Simulation summary

With MACE-MPA-0 (machine-learned potential), we obtain for VCr4Mo2 in C2/m an enthalpy of mixing ΔH_mix from the R-3m end members VMo6 and VCr6 of 53.30 meV per atom.